We ran r²SCAN+rVV10 on C12H34Cl6O14Tb2 in No. 2 and found that its distance to the next valence band is 0.00 eV. When BeMg2Cl6 in No. 15 is calculated with DFT (r2SCAN), the r2SCAN gap without the coupling is 6.12 eV. We ran DFT (r2SCAN) on Al2GaScS6 in No. 15 and found that its electrons per atom (filled shells, Sc 3d) is 1.5, its electrons per atom (filled shells, Ga 4s) is 0.9, its band centre from the valence band top (filled shells, Ga 4s) is -7.41 eV, its electrons per atom (filled shells, Ga 4p) is 1.7, its electrons per atom (filled shells, Al 3p) is 1.6 and its electrons per atom (filled shells, S 3p) is 4.7. When Sn3CoCu2S8 in No. 166 is calculated with DFT (r2SCAN), the formation energy is -0.48 eV per atom.